DFT results

compound & symmetry & system & theory & configurational energy relative to the ordered R3̄ structure containing 73% unlike pairs [meV/atom] \\
\hline
Lu2ScAlO6 & R-3 & R-3 order with 36% unlike pairs & GGA-PBEsol & 53.22 \\
LaPb₂TaO₆ & R3 & R3 configuration, 64% heteroatomic pairs & GGA-PBEsol & 28.09 \\